Simulation summary

1. the gas-phase reaction MoO2Cl2 + C6H5OH → MoO2(OC6H5)Cl + HCl, second reactant: a molecular model of a phenolic hydroxyl; surface modeled: an oxidised carbon mask, or a resist: PBE0-D3(BJ)//ωB97X-D3(BJ) (remark: not checked against measurements) activation enthalpy at 298 K (from separated reactants, singlet path) 37.2 kJ/mol
2. β-Si$_{3}$N$_{4}$, Zr$_\text{Si}$, neutral, defect concentration 1 × 10²⁰ cm⁻³: PBEsol (partly with r2SCAN force constants) + T-matrix and Boltzmann transport (remark: the same calculation in r2SCAN missed its lab check; this method makes the pure crystal's conductivity far too high) mean phonon-defect scattering rate from the mass change alone (2 THz) 0.98 ns⁻¹, mean phonon-defect scattering rate from the mass change alone (3 THz) 7.8 ns⁻¹, mean phonon-defect scattering rate from the mass change alone (4 THz) 27 ns⁻¹, mean phonon-defect scattering rate from the mass change alone (6 THz) 140 ns⁻¹, mean phonon-defect scattering rate from the mass change alone (8 THz) 76 ns⁻¹, mean phonon-defect scattering rate from the mass change alone (12 THz) 56 ns⁻¹
3. bare TiN(100) slab, reaction MoOF4 → MoOF3* + F* at a full inhibitor layer of butanethiol (bound by BuSH → C4H9S* + ½ H2; 5.6 per nm²), at a gas pressure of 10 Pa, in a 1.78 nm² simulation cell: transition-state theory on rev-vdW-DF2//r2SCAN+rVV10 (remark: not checked against measurements; from a constrained structure, not a true saddle; its electronic state is in doubt; other bonds change too; the adsorbed precursor is ionized, so this holds only at about one per cell; the inhibitors move aside, over an unknown barrier; the reference layer relaxed to a lower form; the top may be a constrained point on the way into the layer; with estimated vibrations) Arrhenius activation energy of the reaction from the adsorbed state (400 °C) 1.55 eV, log10 of the rate constant of the reaction from the adsorbed state in s⁻¹ (400 °C) 0.6
4. HfCl$_{4}$ adsorbed on an amorphous Si$_{2}$N$_{2}$O surface terminated with 1.7 NH$_{2}$, 3.4 OH and 3.4 NH groups per nm², undissociated, 0.85 molecules/nm²: rev-vdW-DF2//r2SCAN+rVV10 (remark: not checked against measurements; one small patch, and a learned potential made the glass; the surface is metastable, as it has a lower form) adsorption energy (negative if bound) -1.51 eV
5. Rh$_{2}$O$_{3}$/Rh(100) interface with fcc Rh and a thin melt-quenched Rh$_{2}$O$_{3}$ layer, 43 atoms/nm² layer, averaged over 2 samples, 116 Å² surface cell: r2SCAN + Boltzmann transport (remark: this method missed its lab check; a learned potential made the layer) diffuseness 1 - p of electron scattering (share of drift momentum lost, 0 if specular) 0.871, added resistivity times thickness per surface of a thick film 5.80 μΩ cm nm
6. a-InGaZnO (In:Ga:Zn = 2:1:2), H atom (of a hydroxyl; nearest O at 0.967 and 2.35 Å; its O has Zn at 2.08 Å (which has 5 O), In at 2.29 Å (4 O)) at interstitial H (charge -1; as a hydroxyl; nearest metals Zn at 2.5 Å, In at 2.7 Å, Ga at 2.7 Å, Ga at 2.9 Å and Ga at 3.0 Å): r2SCAN (remark: such values missed their lab check, which had only other elements; a learned potential made the glass; it may ionize in a larger cell; metals trap two of the electrons, and in HSE06 such forms are almost never as stable as charge +1; includes a lasting rearrangement of the glass) quadrupole coupling C_Q of ²H 0.302 MHz, field-gradient asymmetry η 0.02
7. Si, Cu$_\text{Si}$, charge +1, spin 1, about C3v symmetry, nucleus: Si with 4 Si at 2.36 Å, 7.7 Å from the atom with the most spin, mean of 6 alike: HSE06 (remark: the ground state is unsure) net spin on the atom (in its Voronoi cell) 0.013 electrons, net s spin on the atom (in its PAW sphere) 0.001 electrons, net p spin on the atom (in its PAW sphere) 0.005 electrons, net d spin on the atom (in its PAW sphere) 0.001 electrons
8. AlCl3 adsorbed on Mo(110): detailed balance with unit sticking on RPBE//rev-vdW-DF2 (remark: the same calculation in rev-vdW-DF2 missed its lab check on binding energies; some starts fell apart, so it may be short-lived) log10 of the desorption rate constant in s⁻¹ (200 °C) 3.1, log10 of the desorption rate constant in s⁻¹ (300 °C) 5.3, log10 of the desorption rate constant in s⁻¹ (400 °C) 6.9
9. B at the coincidence interface of Ru(0001) with Ta-terminated WC-type TaN(0001), most stable interstitial site, one solute atom per 1.01 nm², matched at 16:13 surface cells, rotated by 13.9°, TaN strained by 2.2% and 2.2%: r2SCAN (remark: not checked against measurements; an idealized interface, with no sites tried inside the TaN) segregation energy from an interstitial site in bulk Ru (negative if bound) -1.73 eV
10. substrate-free ZrO$_{2}$ film with a thickness of 4 cation layers, cut parallel to the (001) plane of the polar Pca21 crystal, polar along c, each face carrying 2 H$_{2}$O per 27 Å² cell, with 1 H⁺ fewer on the positive face and 1 more on the negative face: r2SCAN+rVV10 (remark: not checked against measurements) mean cation Bader charge in cation layer 1 (counted from the polarization's positive face) 2.69 e, mean cation Bader charge in cation layer 2 (counted from the polarization's positive face) 2.68 e, mean cation Bader charge in cation layer 3 (counted from the polarization's positive face) 2.68 e, mean cation Bader charge in cation layer 4 (counted from the polarization's positive face) 2.69 e
11. p(2×2)-O/Ir(111) (0.25 ML, fcc hollow), C atom (in C2H5; bonded to 2 H and C, and to Ir of the surface) of reacted ZnEt2 (split into C2H5Zn (on Ir) and C2H5 (on Ir)), adsorbate coverage of 0.98 per nm²: RPBE ΔSCF on r2SCAN+rVV10 geometries (remark: its lab check passed, but had no case like this; other products may be lower) core-level C 1s binding energy (from the Fermi level, calibrated to one measured line) 282.82 eV
12. the reaction COOH* → CO2* + H* on Al-terminated θ-CuAl2(001): RPBE//rev-vdW-DF2 (remark: not checked against measurements) reaction energy (each species adsorbed separately) -0.47 eV
13. Cl in place of W at the WSi$_{2}$(110) (tetragonal) / TiN(111) (N-terminated) coincidence interface, one solute per 0.71 nm² of interface, lattice-matched at 4:9 surface cells with a 0.2° twist, mismatch strain of 1.2% and 0.4% taken up by TiN: r2SCAN (remark: this method missed its lab check; an idealized interface, with no sites tried inside the TiN) Rice-Wang change in the work of separation per solute atom (negative if embrittling) (solute on the WSi2 fracture surface) -6.06 eV, change in the work of separation per area (solute on the WSi2 fracture surface) -1.37 J/m²
14. low-density a-InGaZnO$_{4}$ (ρ = 5.53 g/cm³), In atom (neighbours O at 2.14, 2.14, 2.17, 2.25, 2.28 and 2.47 Å; nearest metal Zn at 3.02 Å; 5.07 Å from the defect) at an O vacancy (charge +1; the missing O was bonded to 1 In and 2 Ga; nearest metals Ga at 1.7 Å, In at 2.2 Å, Ga at 2.5 Å, Zn at 3.0 Å and Ga at 3.5 Å): r2SCAN (remark: not checked against measurements; a learned potential made the glass; it may ionize in a larger cell; this method's Ga and In couplings were 30 to 70% too small in two measured radicals; the isotropic part lacks core polarization; this form is never the stable one in HSE06) isotropic ¹¹⁵In hyperfine coupling 55.2 MHz, principal ¹¹⁵In hyperfine value (smallest in size) 54.0 MHz, principal ¹¹⁵In hyperfine value (middle in size) 54.1 MHz, principal ¹¹⁵In hyperfine value (largest in size) 57.5 MHz
15. CeO$_{2}$ (space group Fm-3m), fluorite phase, (111)[11-2] shear deformation with the remaining strain components free to relax: r2SCAN (remark: past the first instability in r2SCAN) true shear stress (at 21% shear strain) 14.3 GPa, true shear stress (at 24.5% shear strain) 15.8 GPa, true shear stress (at 28% shear strain) 16.5 GPa, true shear stress (at 31.5% shear strain) 16.2 GPa, true shear stress (at 35% shear strain) 13.4 GPa
16. hydrolysis of the Si–Ge bond in the SiGe cluster model SiH$_{3}$-GeH$_{3}$ by H2O in aqueous solution, direct pathway with no adduct intermediate, in pure water, 3 extra water molecules treated explicitly: r2SCAN-D4/SMD//B3LYP-D4 (remark: this method missed its lab check) Gibbs energy of the reactant complex relative to the separated reactants (25 °C) 21.0 kJ/mol, Gibbs energy of the first transition state relative to the separated reactants (Si-O forms, Si-Ge breaks and 2 H transfers, 25 °C) 96.5 kJ/mol, Gibbs energy of the intermediate relative to the separated reactants (with the bond broken and a new group on the center, 25 °C) 84.9 kJ/mol, Gibbs energy of the product complex relative to the separated reactants (25 °C) -38.1 kJ/mol